First-principles data

Within HSE06, RbK₂V₃Cl₁₈ in Imm2, #44 is found to have a calculated band gap of 1.85 eV.

A (001) slab of Fe₄PdNi₇ in P1̄, #2 (18.4 Å film) was studied in HSE06, where its DOS within ~0.2 eV of EF equals 0.265 states/eV per atom, its electron spin polarization in an energy window around EF equals -16.00 % and its maximum local spin moment equals 3.499 Bohr magnetons.

Within PBEsol, ScIn₂N₃ in Immm, #71 (remark: without LO-TO splitting) is found to have a highest phonon wavenumber at q = 0 (without LO–TO splitting) of 518 1/cm.

Within BLYP, a (001) slab of Y₃AlSe₂ in Immm, #71 (12.7 Å film) is found to have a calculated band gap of 0.00 eV.

The (10-10) surface of SrPd2In in P63/mmc (7.9 Å film) was studied in HISS, where its calculated band gap equals 0.00 eV.

BaBi3 in Pm-3m was studied in HSE06 (remark: doubtful: it includes the strain energy of another functional's geometry), where its formation energy equals -0.49 eV/atom.

Within PBEsol, the Sc_Sb⁰ defect in ScSbO₄ in I4₁md, #109 (24-atom cell) (remark: doubtful: the moment doesn't fit the electron count, so bands are partly filled on this k-mesh) is found to have a net μ_spin per cell of 1.716 Bohr magnetons and a maximum local spin moment of 0.374 Bohr magnetons.

Zn₂AlGa₃Se₈ in R3̄m, #166 was studied in GAM, where its formation energy equals -0.32 eV/atom.